{"compound": "trigonal Sc5Te6", "space_group": "#164", "method": "r2SCAN+rVV10", "shear modulus G [GPa]": 36.7, "elastic modulus (E) [GPa]": 90.5, "Poisson's ratio (μ)": 0.23, "theoretical density [g/cc]": 5.49, "bulk modulus [GPa]": 56.1, "universal anisotropy index A^U": 0.40}
{"compound": "tetragonal Zr12In3Ga", "space_group": "#123", "method": "r2SCAN", "shear modulus G [GPa]": 55.1, "elastic modulus (E) [GPa]": 140, "Poisson's ratio (μ)": 0.27, "theoretical density [g/cc]": 7.18, "bulk modulus [GPa]": 101, "universal anisotropy index A^U": 0.74}
{"compound": "cubic Ca3Au4Al4", "space_group": "#217", "method": "r2SCAN", "shear modulus G [GPa]": 16.9, "elastic modulus (E) [GPa]": 47.2, "Poisson's ratio (μ)": 0.40, "theoretical density [g/cc]": 6.98, "bulk modulus [GPa]": 76.0, "universal anisotropy index A^U": 1.5}
{"compound": "chalcopyrite InGaSb2", "method": "r2SCAN+rVV10", "shear modulus G [GPa]": 27.9, "elastic modulus (E) [GPa]": 70.7, "Poisson's ratio (μ)": 0.27, "theoretical density [g/cc]": 5.66, "bulk modulus [GPa]": 50.5, "universal anisotropy index A^U": 0.50}
{"compound": "monoclinic Sr2InNbO6", "space_group": "#12", "method": "r2SCAN", "shear modulus G [GPa]": 70.1, "elastic modulus (E) [GPa]": 183, "Poisson's ratio (μ)": 0.31, "theoretical density [g/cc]": 5.91, "bulk modulus [GPa]": 158, "universal anisotropy index A^U": 0.26}
{"compound": "tetragonal Hf2Cu2In", "space_group": "#127", "method": "r2SCAN", "shear modulus G [GPa]": 54.0, "elastic modulus (E) [GPa]": 143, "Poisson's ratio (μ)": 0.32, "theoretical density [g/cc]": 11.4, "bulk modulus [GPa]": 133, "universal anisotropy index A^U": 5.0}
{"compound": "hexagonal NbVP", "space_group": "#189", "method": "r2SCAN", "shear modulus G [GPa]": 121, "elastic modulus (E) [GPa]": 309, "Poisson's ratio (μ)": 0.27, "theoretical density [g/cc]": 6.97, "bulk modulus [GPa]": 227, "universal anisotropy index A^U": 0.14}
{"compound": "Zr6ZnAs2", "space_group": "P-62m", "method": "r2SCAN", "shear modulus G [GPa]": 70.6, "elastic modulus (E) [GPa]": 178, "Poisson's ratio (μ)": 0.26, "theoretical density [g/cc]": 7.01, "bulk modulus [GPa]": 124, "universal anisotropy index A^U": 0.13}